Simulation summary

PtCuAl intermetallic (C2/m) by r²SCAN -> elastic constant (C11) 270 GPa, elastic constant (C12) 168 GPa, elastic constant (C13) 132 GPa, elastic constant (C22) 243 GPa, elastic constant (C23) 128 GPa, elastic constant (C33) 279 GPa
NiPdSn intermetallic (P21/m) by r²SCAN -> elastic constant (C46) 6.4 GPa
YNbGa intermetallic (P4/nmm) by r²SCAN -> elastic constant (C11) 128 GPa, elastic constant (C12) 113 GPa, elastic constant (C13) 44.9 GPa, elastic constant (C33) 141 GPa, elastic constant (C44) 55.3 GPa, elastic constant (C66) 82.3 GPa
Heusler Ru2MnSi (Fm-3m) by r²SCAN -> elastic constant (C11) 431 GPa, elastic constant (C12) 171 GPa, elastic constant (C44) 154 GPa
ZrP2Se6 (P42/m) by r2SCAN+rVV10 -> elastic constant (C11) 42.7 GPa, elastic constant (C12) 2.3 GPa, elastic constant (C13) 16.7 GPa, elastic constant (C33) 95.9 GPa, elastic constant (C44) 15.6 GPa, elastic constant (C66) 5.8 GPa
scandium aluminum selenide ScAlSe3 (Ama2) by r2SCAN+rVV10 (remark: elastically unstable) -> elastic constant (C11) 94.7 GPa, elastic constant (C12) 11.6 GPa, elastic constant (C13) 23.6 GPa, elastic constant (C22) 23.8 GPa, elastic constant (C23) 5.2 GPa, elastic constant (C33) 96.1 GPa
Ba2Mg3In4Ga (P-4m2) by r²SCAN -> elastic constant (C11) 60.5 GPa, elastic constant (C12) 17.2 GPa, elastic constant (C13) 29.4 GPa, elastic constant (C33) 61.2 GPa, elastic constant (C44) 22.4 GPa, elastic constant (C66) 23.7 GPa
Ti4PdAl5 (P4/mmm) by r²SCAN -> elastic constant (C11) 215 GPa, elastic constant (C12) 62.9 GPa, elastic constant (C13) 97.5 GPa, elastic constant (C33) 161 GPa, elastic constant (C44) 119 GPa, elastic constant (C66) 53.4 GPa
iron chromium telluride FeCr2Te4 (C2/m) by r²SCAN -> elastic constant (C46) 6.7 GPa
TaWMo intermetallic (I4mm) by r²SCAN -> elastic constant (C11) 469 GPa, elastic constant (C12) 167 GPa, elastic constant (C13) 172 GPa, elastic constant (C33) 446 GPa, elastic constant (C44) 114 GPa, elastic constant (C66) 109 GPa
Zr2RhGa3 intermetallic (Cm) by r²SCAN -> elastic constant (C44) 62.2 GPa, elastic constant (C55) 54.4 GPa, elastic constant (C66) 66.2 GPa, elastic constant (C15) 2.5 GPa, elastic constant (C25) 12.4 GPa, elastic constant (C35) 16.2 GPa
Zr2NiAl3 (R-3m) by r²SCAN -> elastic constant (C11) 253 GPa, elastic constant (C12) 68.1 GPa, elastic constant (C13) 69.9 GPa, elastic constant (C33) 259 GPa, elastic constant (C44) 98.6 GPa, elastic constant (C14) -4.0 GPa
Mg2GeSiN4 (Pmn21) by r²SCAN -> elastic constant (C11) 369 GPa, elastic constant (C12) 89.8 GPa, elastic constant (C13) 71.9 GPa, elastic constant (C22) 327 GPa, elastic constant (C23) 113 GPa, elastic constant (C33) 322 GPa
CaPt4Ga2 intermetallic (P42/mnm) by r²SCAN -> elastic constant (C11) 201 GPa, elastic constant (C12) 150 GPa, elastic constant (C13) 130 GPa, elastic constant (C33) 247 GPa, elastic constant (C44) 58.9 GPa, elastic constant (C66) 85.4 GPa
Y5Pt2As (I4/mcm) by r²SCAN -> elastic constant (C11) 116 GPa, elastic constant (C12) 52.0 GPa, elastic constant (C13) 71.6 GPa, elastic constant (C33) 75.7 GPa, elastic constant (C44) 37.2 GPa, elastic constant (C66) 32.4 GPa
SrAu2In5 intermetallic (Immm) by r²SCAN -> elastic constant (C11) 87.8 GPa, elastic constant (C12) 40.0 GPa, elastic constant (C13) 34.4 GPa, elastic constant (C22) 114 GPa, elastic constant (C23) 45.9 GPa, elastic constant (C33) 94.8 GPa